Simulation summary

| Compound | Space group | Case | Functional | Remark | E_surf [J/m2] |
|---|---|---|---|---|---|
| Li3InGa | R3m | (11-20) surface, 4.6 Å film | PET-OMat-S (machine-learned potential) | - | 0.59 |
| (11-20) HgCd2Be2Te5 surface | R3m, no. 160 | 8.6-Å-thick slab | r2SCAN | doubtful: it includes the strain energy of another functional's geometry | 0.11 |